First-principles data

| Compound | Space group | System | Functional | Remark | Result |
|---|---|---|---|---|---|
| HgZn3S3Se | P3m1 | Au substituting for Zn (site 6 of 6), 1 in 18 | r2SCAN | doubtful: the moment doesn't fit the electron count, so bands are partly filled on this k-mesh | total spin moment per cell 0.619 μB; largest local spin magnetic moment μ_spin 0.158 μB |
| PH4I | P4/nmm | Mo dopant on a P site, substitution level 1/8 | revTPSS | - | total spin moment per cell 1 μB; largest local spin magnetic moment μ_spin 0.917 μB |
| CoAsO4 | Pnc2 | Zn dopant on a Co site, substitution level 1/4 | r²SCAN+rVV10 | - | total spin moment per cell 1 μB; largest local spin magnetic moment μ_spin 0.272 μB |
| Ga5AlP3Sb3 | Pmm2 | neutral P vacancy (site 3 of 3), supercell size: 24 atoms | HSE06 | doubtful | total spin moment per cell 0.000 μB; largest local spin magnetic moment μ_spin 0.000 μB |
| LaMnOTe2 | C2/m | Sb dopant on a Te site (3-fold site), substitution level 1/12 | HSE06 | not the ground state | total spin moment per cell 24.01 μB; largest local spin magnetic moment μ_spin 4.254 μB |
| LiLa2RuO6 | P21/c | neutral La vacancy, 40-atom cell | BEEF-vdW | not the ground state | total spin moment per cell 9 μB; largest local spin magnetic moment μ_spin 1.630 μB |
| LiH2N | - | neutral Li vacancy in a sheet, supercell size: 48 atoms | r2SCAN | doubtful | total spin moment per cell 1 μB |
| Al2Ti2GeO9 | C2/m | F dopant on an O site (site 1 of 7), substitution level 1/18 | PBEsol | - | total spin moment per cell 1 μB; largest local spin magnetic moment μ_spin 0.248 μB |
| Mg4HfSnO8 | F-43m | Bi dopant on a Sn site, substitution level 1/4 | MS-PBEl | - | total spin moment per cell 0.999 μB; largest local spin magnetic moment μ_spin 0.174 μB |
| Ag3CuF8 | R-3m | Au dopant on a Cu site, substitution level 1/4 | PBEsol | doubtful | total spin moment per cell 0.402 μB; largest local spin magnetic moment μ_spin 0.705 μB |
| Ga7As3Sb4 | Cm | neutral antisite Sb on the Ga sublattice (site 4 of 7), supercell size: 42 atoms | r²SCAN+D3(BJ) | doubtful | total spin moment per cell 0.138 μB; largest local spin magnetic moment μ_spin 0.026 μB |
| alpha-CaB2H8 | Fddd | neutral H vacancy (site 1 of 2), 44-atom cell | rSCAN | - | total spin moment per cell 1 μB; largest local spin magnetic moment μ_spin 0.131 μB |